HSE06 predicts that V₅Mo₃(110) surface in P4/mmm, No. 123 (thickness t = 4.3 Å) has a DOS within ~0.2 eV of E_F of 1.028 states/eV per atom.
r2SCAN gives the (100) surface of BaCaCdSb2 in Cmc21 (9.4 Å film) a surface energy σ of 0.71 J/m².
r2SCAN+rVV10 predicts that RbKPt₂O₄ in Amm2, No. 38 (remark: doubtful: it includes the strain energy of another functional's geometry) has a heat of formation of -1.06 eV atom⁻¹.
HSE06 predicts that Bi₃InTe₆ in Cmc2₁, No. 36 has a calculated largest energy gap near the Fermi level of 0.835 eV and a calculated E_LUMO − E_HOMO of 0.835 eV.
PBEsol gives a Ge_Ga center (site 1 of 3) in Y₂AuZn₃Ga₄ in C222, No. 21 (on 1 of 12 sublattice sites) a DOS within ~0.4 eV of E_F of 0.318 states/eV per atom.
PBEsol gives an As_Bi center in Pd₃Bi₃Sb in R-3, No. 148 (on 1 of 12 sublattice sites) a lattice parameter c of 16.59 Å, a doped-site bond distance d_avg, averaged over the 5 nearest neighbours of 2.573 Å and a relative change in mean atomic volume of -1.534 %.
MACE-MPA-0 (machine-learned potential) predicts that Nb₅Mo₄Cu in P4/mmm, No. 123 has a heat of formation of -0.06 eV atom⁻¹.
r2SCAN predicts that V₇Ge(100) surface in I4/mmm, No. 139 (thickness t = 10.5 Å) has a surface energy σ of 2.53 J/m².
PBEsol+DMFT predicts that Fe3Co2NiGe3 in Amm2 has a maximum PM-phase persistent d-shell moment of 2.039 μB and a largest equal-time local magnetic moment of any d shell of 2.409 μB.
PBEsol gives Mg2Sc2Co in I4/mmm a bulk modulus of 55 GPa.
HSE06 gives Al₅Ga₃As₆Sb₂ in Cm, No. 8 a heat of formation of -0.46 eV atom⁻¹.
r2SCAN gives CsCo₃O₆(100) surface in C2/m, No. 12 (thickness t = 9.4 Å) an avg. NN distance r_NN of 1.946 Å, a film thickness t from the outermost nuclear positions of 9.013 Å and a smallest interatomic separation of 1.769 Å.
vdW-DF3-opt1 predicts that MgPd₆Zn₅(010) surface in Cmmm, No. 65 (thickness t = 18.4 Å) (remark: doubtful: it includes the strain energy of another functional's geometry) has a surface energy σ of 1.65 J/m².
MS-PBEl gives a neutral V_Pt center (next to 4 Mg and 5 Sc) in MgSc₃Pt₂ in Pmc2₁, No. 26 (24 atoms per supercell, pure elements as reference) (remark: doubtful: it includes the strain energy of another functional's geometry) a formation energy of 2.99 eV.
HSE06 gives Pb₂Sn₂SSe₃ in P4mm, No. 99 a calculated largest energy gap near the Fermi level of 0.448 eV and a calculated E_LUMO − E_HOMO of 0.448 eV.
SevenNet-0 (machine-learned potential) gives Nb₇Rh₆ in R-3m, No. 166 an atomic volume of 16.5 Å³/atom.
PBEsol predicts that a Fe_Cu center in Hf₄RhCu in P4/mmm, No. 123 (on 1 of 4 sublattice sites) has a substitution energy E_sub of 0.16 eV.
r2SCAN+rVV10 gives the (100) surface of KLiS in P4/nmm (12.8 Å film) an E_vac − E_VBM of 4.27 eV.
HSE06 predicts that a (100) thin film of BaTiNiAs₂ (around 12 angstroms thick, outermost titanium swapped out for hafnium) has a largest single-site spin moment (m_max) of 0.844 μB.
HSE06 gives a Sn_Fe center in perovskite SrFeO₃ (on 1 of 7 sublattice sites) a DOS within ~0.4 eV of E_F of 0.011 states/eV per atom, a M_tot per cell of 24 μB and a largest single-site spin moment (m_max) of 3.450 μB.
PBEsol predicts that TiNH in P4/nmm, No. 129 has a calculated electronic band gap of 0.00 eV.
optB86b-vdW predicts that Sr₅Cu₂O₈ in I4/mmm, No. 139 has a calculated largest energy gap near the Fermi level of 0.433 eV and a calculated E_LUMO − E_HOMO of 0.433 eV.
r2SCAN+D3(BJ) gives L21 TiCu₂Al(110) surface (thickness t = 8.4 Å) a DOS within ~0.2 eV of E_F of 0.584 states/eV per atom.
PBEsol predicts that the (100) surface of KHI2 in I4/mcm (11.8 Å film) has a surface energy σ of 0.10 J/m².